With evGW0@r²SCAN, we obtain for AlSc₃O₆ (space group R3) a calculated band gap of 7.3 eV. With PBEsol+D3, we obtain for B1 ZnO (+0.75% uniaxial deformation along [001]) a calculated band gap of 0.8 eV. In the lab, unstrained ZnO (P63mc) shows a band gap of 3.4 eV (298 K). Calculations on Co₄SiGe (space group Pmc2₁) (constrained to the Ru₄SiGe lattice) with r2SCAN yield a calculated band gap of 0.0 eV. Calculations on chalcopyrite GaAgTe₂ ((001)-plane biaxial strain: +0.5%) with HSE06 yield a calculated band gap of 1.2 eV. In the lab, unstrained GaAgTe2 (chalcopyrite, I-42d) shows a band gap of 1.32 eV (direct). With rev-vdW-DF2, we obtain for PtRhCr₂ (space group Cmmm) (constrained to the V₂RhPt lattice) a calculated band gap of 0.0 eV. Calculations on NaKRbSb (space group P-6m2) with HSE06 yield a calculated band gap of 0.9 eV. Calculations on La₂C₂As₄ClF (space group Pm) with HSE06 yield a calculated band gap of 0.8 eV. Calculations on Al₈W (space group I4/mmm) ((001)-plane biaxial strain: -1%) with HSE06 yield a calculated band gap of 0.0 eV.